First-principles data

monoclinic Y2RuGeSi (C2/m, no. 12) / r²SCAN / volume per atom 20.1 Å^3/atom
monoclinic Cs3Sr2NpSe6 (C2/m, no. 12) / r2SCAN+rVV10 / n(Cs 5p) per atom summed over filled states 6.0 / centre of gravity of the occupied Cs 5p states with respect to the top of the valence band -8.16 eV / n(Np 6d) per atom summed over filled states 2.5 / n(Np 5f) per atom summed over filled states 3.9 / centre of gravity of the occupied Np 5f states with respect to the top of the valence band -0.87 eV / n(Se 4p) per atom summed over filled states 5.0